{"compound": "methylated amorphous SiO2 with 2.8 × 10¹⁴ Si-CH3/cm² and 1.4 × 10¹⁴ OH/cm² (SiOCH model)", "system": "reaction phenol → OPh* + H* (by O-H scission, opening one of the surface's Si-O bonds), surface cell area 1.45 nm², p = 10 Pa", "method": "transition-state theory on optB88-vdW//r2SCAN+rVV10", "remark": "r2SCAN+rVV10 missed its lab check on sticking probabilities; one patch of a glass that a learned potential made; the product can fall back, so it assumes a further step that takes 1 s; the slab may have a lower form", "log10 of the site-normalized net reaction rate in s⁻¹ at 150 °C, with competing channels neglected": -4.5, "log10 of the site-normalized net reaction rate in s⁻¹ at 250 °C, with competing channels neglected": -6.2, "log10 of the site-normalized net reaction rate in s⁻¹ at 350 °C, with competing channels neglected": -7.4, "log10 of the site-normalized net reaction rate in s⁻¹ at 450 °C, with competing channels neglected": -8.2}